DFT results

| compound | system | functional | remark | standard ΔG at 25 °C [kJ mol⁻¹] |
|---|---|---|---|---|
| aqueous conversion of [Ti(OH)(H2O)5]³⁺ (octahedral, singlet) to [Ti(OH)(H2O)6]³⁺ (pentagonal bipyramidal, singlet) | reaction balanced with liquid water | ωB97M-V/SMD//B3LYP-D4 with no outer waters | not checked against measurements | 14.2 |
| aqueous conversion of [Al(HCO3)(OH)(H2O)4]⁺ (octahedral, singlet, ligand bound by 1 O, protonated at O) to [Al(HCO3)(OH)(H2O)3]⁺ (trigonal bipyramidal, singlet, ligand bound by 1 O, protonated at O) | balanced by liquid water; ligand, in any protonation state: carbonate | ωB97M-V/SMD//B3LYP-D4 with no outer waters | not checked against measurements | 17.2 |
| aqueous conversion of [YF(OH)(H2O)6]⁺ (dodecahedral, singlet) to [YF(OH)(H2O)4]⁺ (octahedral, singlet) | reaction balanced with liquid water | LC-ωPBE-D3(BJ)/SMD//B3LYP-D4 with no outer waters | not checked against measurements | -12.1 |
| aqueous conversion of [Co(C2H7NO)2(H2O)2]²⁺ (octahedral, quartet, ligand bound by 2 alcohol OH and 2 amine N, protonated at coordinated alcohol O ×2) to [Co(C2H7NO)2(H2O)3]²⁺ (octahedral, quartet, ligand bound by 1 alcohol OH and 2 amine N, protonated at alcohol O and coordinated alcohol O) | balanced by liquid water; ligand, in any protonation state: ethanolamine | LC-ωPBE-D3(BJ)/SMD//B3LYP-D4 with no outer waters | not checked against measurements | 25.4 |
| aqueous conversion of [Au(C2H4NO2)(H2O)] (linear, singlet, ligand bound by 1 amine N) to [Au(C2H5NO2)(OH)] (linear, singlet, ligand bound by 1 amine N, protonated at carboxyl O) | balanced by liquid water; ligand, in any protonation state: glycinate | PBE0-D3(BJ)/SMD//B3LYP-D4 with no outer waters | not checked against measurements | -2.0 |
| aqueous conversion of [Sn(OH)2(H2O)] (distorted trigonal pyramidal, singlet) to [Sn(OH)2] (bent, singlet) | reaction balanced with liquid water | LC-ωPBE-D3(BJ)/SMD//B3LYP-D4 with no outer waters | not checked against measurements | 11.4 |
| aqueous conversion of [WO2F2(H2O)2] (distorted octahedral, singlet) to [WOF2(OH)2(H2O)] (octahedral, singlet) | reaction balanced with liquid water | LC-ωPBE-D3(BJ)/SMD//B3LYP-D4 with no outer waters | not checked against measurements | 2.3 |
| aqueous conversion of [YF4(OH)(H2O)2]²⁻ (pentagonal bipyramidal, singlet) to [YF4(OH)]²⁻ (trigonal bipyramidal, singlet) | reaction balanced with liquid water | PBE0-D3(BJ)/SMD//B3LYP-D4 with no outer waters | not checked against measurements | -21.4 |
| the aqueous conversion of [WOF3(H2O)2] (distorted octahedral, doublet) to [WOF3(H2O)] (square pyramidal, doublet) | balanced by liquid water | PBE0-D3(BJ)/SMD//B3LYP-D4 with no outer waters | not checked against measurements | 12.9 |
| aqueous conversion of [In(C3H4N2)(H2O)5]³⁺ (octahedral, singlet, ligand bound by 1 ring N, protonated at ring N) to [In(C3H4N2)(H2O)7]³⁺ (dodecahedral, singlet, ligand bound by 1 ring N, protonated at ring N) | balanced by liquid water; ligand, in any protonation state: imidazole | LC-ωPBE-D3(BJ)/SMD//B3LYP-D4 with no outer waters | not checked against measurements | 49.1 |
| aqueous conversion of [Pb(CH2N5)(H2O)4]⁺ (roughly square pyramidal, singlet, ligand bound by 1 ring N) to [Pb(CH3N5)(OH)(H2O)]⁺ (trigonal pyramidal, singlet, ligand bound by 1 ring N, protonated at ring N) | balanced by liquid water; ligand, in any protonation state: 5-aminotetrazolate | ωB97M-V/SMD//B3LYP-D4 with no outer waters | not checked against measurements | 4.6 |
| aqueous conversion of [Hf(C6H5O7)(OH)3]²⁻ (distorted octahedral, singlet, ligand bound by 1 alcohol OH and 2 carboxyl O, protonated at coordinated alcohol O) to [Hf(C6H5O7)(OH)3(H2O)]²⁻ (octahedral, singlet, ligand bound by 1 alcohol O and 1 carboxyl O, protonated at carboxyl O) | balanced by liquid water; ligand, in any protonation state: citrate | LC-ωPBE-D3(BJ)/SMD//B3LYP-D4 with no outer waters | not checked against measurements | 32.6 |
| aqueous conversion of [Ni(OH)3(H2O)3] (octahedral, doublet) to [Ni(OH)3(H2O)2] (trigonal bipyramidal, quartet) | reaction balanced with liquid water | PBE0-D3(BJ)/SMD//B3LYP-D4 with no outer waters | not checked against measurements | -11.4 |
| aqueous conversion of [MoOCl2(H2O)3] (octahedral, singlet) to [MoCl2(OH)2(H2O)2] (octahedral, triplet) | reaction balanced with liquid water | ωB97M-V/SMD//B3LYP-D4 with 12 explicit outer waters and a learned potential's vibrations | not checked against measurements; unsure by about 10 kJ/mol | 14.0 |
| aqueous conversion of [NbOF(OH)3(H2O)]⁻ (distorted octahedral, singlet) to [NbO2F(OH)]⁻ (tetrahedral, singlet) | reaction balanced with liquid water | LC-ωPBE-D3(BJ)/SMD//B3LYP-D4 with no outer waters | not checked against measurements | 15.0 |
| aqueous conversion of [Cu(CHN4)(H2O)4]⁺ (square pyramidal, doublet, ligand bound by 1 ring N) to [Cu(CHN4)(H2O)3]⁺ (square planar, doublet, ligand bound by 1 ring N) | balanced by liquid water; ligand, in any protonation state: tetrazolate | r2SCAN-D4/SMD//B3LYP-D4 with no outer waters | not checked against measurements | 15.3 |
| aqueous conversion of [La(C4H4O6)(H2O)7]⁺ (capped square antiprismatic, singlet, ligand bound by 2 carboxyl O, protonated at alcohol O ×2) to [La(C4H4O6)(H2O)6]⁺ (tricapped trigonal prismatic, singlet, ligand bound by 2 alcohol OH and 1 carboxyl O, protonated at coordinated alcohol O ×2) | balanced by liquid water; ligand, in any protonation state: L-tartrate | r2SCAN-D4/SMD//B3LYP-D4 with no outer waters | not checked against measurements | 3.7 |
| aqueous conversion of [Ce(SO4)2(H2O)6]⁻ (tricapped trigonal prismatic, doublet, ligand bound by 3 sulfuryl O) to [Ce(SO4)2(H2O)7]⁻ (capped square antiprismatic, doublet, ligand bound by 2 sulfuryl O) | balanced by liquid water; ligand, in any protonation state: sulfate | LC-ωPBE-D3(BJ)/SMD//B3LYP-D4 with no outer waters | not checked against measurements | 19.5 |
| aqueous conversion of [Ru(C2H7NO)2(H2O)2]³⁺ (octahedral, doublet, ligand bound by 2 alcohol OH and 2 amine N, protonated at coordinated alcohol O ×2) to [Ru(C2H7NO)2(H2O)4]³⁺ (octahedral, doublet, ligand bound by 2 amine N, protonated at alcohol O ×2) | balanced by liquid water; ligand, in any protonation state: ethanolamine | PBE0-D3(BJ)/SMD//B3LYP-D4 with no outer waters | not checked against measurements | 39.6 |
| aqueous conversion of [MoO3(C2H4NO2)(H2O)]⁻ (distorted octahedral, singlet, ligand bound by 1 amine N and 1 carboxyl O) to [MoO2(C2H4NO2)(OH)2]⁻ (octahedral, singlet, ligand bound by 1 amine N and 1 carboxyl O) | balanced by liquid water; ligand, in any protonation state: glycinate | ωB97M-V/SMD//B3LYP-D4 with no outer waters | not checked against measurements | 5.8 |
| aqueous conversion of [MoO2(C2O4)(H2O)2] (distorted octahedral, singlet, ligand bound by 2 carboxyl O) to [MoO2(C2HO4)(OH)(H2O)2] (octahedral, singlet, ligand bound by 1 carboxyl O, protonated at carboxyl O) | balanced by liquid water; ligand, in any protonation state: oxalate | r2SCAN-D4/SMD//B3LYP-D4 with no outer waters | not checked against measurements | 11.8 |
| aqueous conversion of [Co(HPO4)(H2O)5]⁺ (octahedral, singlet, ligand bound by 1 phosphoryl O, protonated at phosphoryl O) to [Co(H2PO4)(OH)(H2O)4]⁺ (octahedral, singlet, ligand bound by 1 phosphoryl O, protonated at phosphoryl O ×2) | balanced by liquid water; ligand, in any protonation state: phosphate | ωB97M-V/SMD//B3LYP-D4 with no outer waters | not checked against measurements | -10.3 |
| aqueous conversion of [Ge(HO2)2(OH)2(H2O)] (trigonal bipyramidal, singlet, ligand bound by 2 O, protonated at O ×2) to [Ge(HO2)2(OH)2] (tetrahedral, singlet, ligand bound by 2 O, protonated at O ×2) | balanced by liquid water; ligand, in any protonation state: peroxide | ωB97M-V/SMD//B3LYP-D4 with no outer waters | not checked against measurements | -9.3 |
| aqueous conversion of [Zn(NH3)(OH)(H2O)4]⁺ (octahedral, singlet) to [Zn(NH3)(OH)(H2O)2]⁺ (tetrahedral, singlet) | reaction balanced with liquid water | ωB97M-V/SMD//B3LYP-D4 with 12 explicit outer waters and a learned potential's vibrations | not checked against measurements; unsure by about 10 kJ/mol | 16.0 |
| the aqueous conversion of [Ce(H2PO4)(OH)(H2O)6]²⁺ (dodecahedral, singlet, ligand bound by 1 phosphoryl O, protonated at phosphoryl O ×2) to [Ce(H2PO4)(OH)(H2O)7]²⁺ (tricapped trigonal prismatic, singlet, ligand bound by 1 phosphoryl O, protonated at phosphoryl O ×2) | balanced by liquid water; ligand, in any protonation state: phosphate | ωB97M-V/SMD//B3LYP-D4 with no outer waters | not checked against measurements | 10.9 |
| the aqueous conversion of [Fe(C2H3O2)(H2O)5]⁺ (octahedral, quintet, ligand bound by 1 carboxyl O) to [Fe(C2H3O2)(H2O)4]⁺ (octahedral, quintet, ligand bound by 2 carboxyl O) | balanced by liquid water; ligand, in any protonation state: acetate | PBE0-D3(BJ)/SMD//B3LYP-D4 with no outer waters | not checked against measurements | 0.8 |
| aqueous conversion of [Sn(C6H5N3)(H2O)3]²⁺ (distorted seesaw, singlet, ligand bound by 1 ring N, protonated at ring N) to [Sn(C6H5N3)(H2O)2]²⁺ (trigonal pyramidal, singlet, ligand bound by 1 ring N, protonated at ring N) | balanced by liquid water; ligand, in any protonation state: benzotriazole | PBE0-D3(BJ)/SMD//B3LYP-D4 with no outer waters | not checked against measurements | 11.9 |
| aqueous conversion of [Zr(OH)4(H2O)2] (distorted octahedral, singlet) to [Zr(OH)4(H2O)3] (capped octahedral, singlet) | reaction balanced with liquid water | r2SCAN-D4/SMD//B3LYP-D4 with no outer waters | not checked against measurements | 24.3 |
| conversion of singlet distorted octahedral [ZrBr(OH)$_{3}$(H$_{2}$O)$_{2}$] to singlet trigonal bipyramidal [ZrBr(OH)$_{3}$(H$_{2}$O)] in aqueous solution | reaction balanced with liquid water | r2SCAN-D4/SMD//B3LYP-D4 with no outer waters | not checked against measurements | 26.2 |
| aqueous conversion of [Zn(C4H2O4)(H2O)5] (octahedral, singlet, ligand bound by 1 carboxyl O) to [Zn(C4H2O4)(H2O)3] (trigonal bipyramidal, singlet, ligand bound by 2 carboxyl O) | balanced by liquid water; ligand, in any protonation state: maleate | ωB97M-V/SMD//B3LYP-D4 with no outer waters | not checked against measurements | -2.7 |
| the aqueous conversion of [TiO(C2H3O2)(OH)3(H2O)]²⁻ (distorted octahedral, singlet, ligand bound by 1 carboxyl O) to [TiO(C2H3O2)(OH)3]²⁻ (square pyramidal, singlet, ligand bound by 1 carboxyl O) | balanced by liquid water; ligand, in any protonation state: acetate | PBE0-D3(BJ)/SMD//B3LYP-D4 with no outer waters | not checked against measurements | -12.9 |
| aqueous conversion of [Y(H3SiO4)(H2O)7]²⁺ (dodecahedral, singlet, ligand bound by 1 O, protonated at O ×3) to [Y(H3SiO4)(H2O)8]²⁺ (tricapped trigonal prismatic, singlet, ligand bound by 1 O, protonated at O ×3) | balanced by liquid water; ligand, in any protonation state: silicate | ωB97M-V/SMD//B3LYP-D4 with no outer waters | not checked against measurements | 28.2 |